Calculated properties

| Crystal | Space group | System | Functional | Result |
|---|---|---|---|---|
| HfSe2Te2V | No. 10 | - | r²SCAN+D3(BJ)+SOC | total magnetic moment per atom 0.23 μ_B/atom |
| RhGeO4 | Cmmm | +2% uniaxial strain along [010], other dimensions held | PBEsol | electronic density of states near the Fermi level (within about 0.2 eV) 0.507 states/eV per atom; E(ε) − E(0) 6.564 meV atom⁻¹; uniaxial stress (tension positive) 10.06 GPa |